## Gd2C2Cl [C2/c]
HSE06 results
theoretical band gap: 0.00 eV

## Rb₂CuBr₇ [I4/mmm]
HSE06 results
theoretical band gap: 1.10 eV

## PaHf₂Se₆ [C2/m]
r2SCAN+rVV10 results
theoretical band gap: 0.00 eV

## Cs₅BaI₆ [C2/m]
r2SCAN+rVV10 results
theoretical band gap: 0.00 eV

## Sr₂YNi₂GaO₇ [Ima2]
HSE06 results
theoretical band gap: 2.61 eV

## As2O5 [P41212]
HSE06 results
theoretical band gap: 3.69 eV

## RbAg₅Se₃ [P4/nbm]
HSE06 results
theoretical band gap: 0.00 eV

## HfPd₆In [P4/mmm]
r2SCAN results
theoretical band gap: 0.00 eV

## CsLi₂Cl₃ [Pbcn]
HSE06 results
theoretical band gap: 6.89 eV

## KLiHgSe₂ [C2/m]
HSE06 results
theoretical band gap: 1.62 eV

## Ca3Fe2O6 [I4/mmm]
HSE06 results
theoretical band gap: 3.44 eV

## Sr₆ZnNb₂O₁₂ [C2/m]
HSE06 results
theoretical band gap: 3.67 eV

## LiTaIrGa [F-43m]
HSE06 results
theoretical band gap: 1.45 eV

## PbGa₂UBr₈ [P2/m]
HSE06 results
theoretical band gap: 2.09 eV

## KCrSn₂Br₈ [P1̄]
HSE06 results
theoretical band gap: 2.36 eV

## La₃Pt₄Zn₂ [C2/m]
r2SCAN results
theoretical band gap: 0.00 eV